Simulation summary

With r2SCAN+U, we obtain for tetragonal RbKMo2F6 (I4/mmm) a largest site-resolved magnetic moment of 2.26 μB, a spontaneous magnetization of 0.00 T and a ferromagnetic stabilization energy relative to the lowest competing magnetic order of -61 meV per magnetic atom.
With r²SCAN, we obtain for tetragonal FeNiP (I-4m2) a largest site-resolved magnetic moment of 2.19 μB, a spontaneous magnetization of 0.00 T, an absolute spin polarisation at the Fermi level of 0.0 % and a ferromagnetic stabilization energy relative to the lowest competing magnetic order of -91 meV per magnetic atom.